First-principles data

crystal, symmetry, case, theory, remark, effective mass of electrons [m_0], measured
InAlGaN₃, "Cm, #8", -, PBEsol+D3, -, 0.15, -
MgZn₂O₃, "Imm2, #44", -, vdW-DF, -, 0.25, -
WMo3Te8, P-6m2, +2% uniaxial strain along [0001], rev-vdW-DF2, -, 0.52, -
LuNbP₂I₂, "Pm, #6", ε_biax = +3% in the (100) plane, DFT-LDA, -, 1.07, -
carbon dioxide, "P6₃/mmc, #194", -, GGA-PBEsol, -, 0.79, -
BaSr₂Cl₆, "P6̄, #174", ε_biax = -1.5% in the (0001) plane, GGA-PBEsol, -, 0.56, -
orthorhombic tridymite (silica), "C222₁, #20", +3% uniaxial deformation along [010], GGA-PBEsol, -, 0.56, "SiO2 (amorphous): electron mass = 0.5 m_e (film, tunnelling effective mass, thermally grown thin oxide, Fowler-Nordheim tunnelling)"
CuTe₂Br, "P2₁/c, #14", -, DFT-LDA, doubtful, 0.60, -
Sn3S5Se, P3m1, +3% uniaxial strain along [0001], PBE+D3(BJ), -, 0.41, -
lead selenide, -, "sheet, both in-plane lattice constants changed by +2%", LAK, -, 0.15, -
LiPN₂, "I4̄2d, #122", "-1.5% (001) biaxial strain, out-of-plane dimension fixed", optB88-vdW, -, 0.44, -
Ca2GeO4, Pbam, -, BLYP, -, 0.40, -
Y3Sc2InN6, Cm, -, GGA-PBEsol, -, 0.23, -
SrCaZrTiO6, P-42c, +1% uniaxial strain along [001], r²SCAN+D3(BJ)-ATM, doubtful, 1.29, -
GeSi₂O₆, "C2, #5", -, AM05, -, 0.57, -
Ni3TeO6, R3, "-3% biaxial strain in the (0001) plane, other dimensions held", r²SCAN, -, 0.43, -
MgCu₂O₄, "I4₁/a, #88", at 3 GPa, revPBE+D3(BJ), -, 2.22, -
Li2SbNbO6, R-3, -, PW91, -, 0.70, -
Ga₃PAs₂, "P6₃mc, #186", ε_biax = -0.8% in the (101̄0) plane, GGA-PBE, -, 0.05, -
ordered Sc₀.₆Ga₀.₂Al₀.₂N, "I4mm, #107", ε_biax = -0.75% in the (001) plane, GGA-PBEsol, doubtful: the gap is so narrow that the bands may be inverted, 0.19, -
ordered ZnS₀.₂Se₀.₆Te₀.₂, "Imm2, #44", ε_biax = +1.5% in the (001) plane, DFT-LDA, -, 0.10, -
TiSi₃Ge₄, "P4̄3m, #215", -, revTPSS, -, 0.41, -
SnSi₅Ge₆, "Pm, #6", -, GGA-PBE, doubtful: the gap is so narrow that the bands may be inverted, 0.14, -
ordered Ga₀.₇₅Al₀.₂₅N, "P3m1, #156", -1.6% uniaxial deformation along [0001], GGA-PBEsol, -, 0.21, -
LiZnF3, Pnma, -, GGA-PBE, -, 0.54, -
KAlHf₂O₆, "P4/mmm, #123", -, r²SCAN, -, 0.38, -
rhombohedral bismuth ferrite, -, ε_biax = +0.75% in the (0001) plane, r²SCAN, -, 4.13, -
ordered SrSn₀.₅Ge₀.₅F₄, "P4mm, #99", -, vdW-DF-C09, -, 0.73, -
ScBiAl₂O₆, "R3, #146", -, GGA-PBEsol, -, 0.82, -
Ga₆TeSe₂S₃, -, "sheet, uniaxial strain εxx = +0.8%, x ∥ shortest lattice vector", GGA-PBEsol, -, 0.18, -
I-gold(I) bromide, "I4₁/amd, #141", "+3% (001) biaxial strain, out-of-plane dimension fixed", optB88-vdW, -, 0.69, -
ordered AlP₀.₇₅As₀.₂₅, "Amm2, #38", -, GGA-PBE, -, 0.31, -